Calculated properties

monoclinic ZrO2 [P21/c], C on O's site, charge -1, spin 1/2, on the O site with 4 Zr at a mean 2.21 Å, about C1 symmetry, nucleus: Zr with 6 O at 2.07 to 2.32 Å and 1 C at 2.19 Å, 2.19 Å from the atom with the most spin by r2SCAN on HSE06 geometries (remark: this charge is never the stable one; the isotropic part lacks core polarization; in a test radical the isotropic part was over 25% off the all-electron value) => axial ⁹¹Zr hyperfine coupling b (A∥ = a + 2b) -7.44 MHz
HfZrO4 [Pc], interstitial O, polar orthorhombic phase, Hf and Zr in alternate (001) planes, charge -1, spin 1/2, about C1 symmetry, nucleus: Zr with 8 O at 2.07 to 2.51 Å, 2.11 Å from the atom with the most spin by DD-PBE0 on HSE06 geometries (remark: this charge is never the stable one; the isotropic part lacks core polarization) => axial ⁹¹Zr hyperfine coupling b (A∥ = a + 2b) -0.83 MHz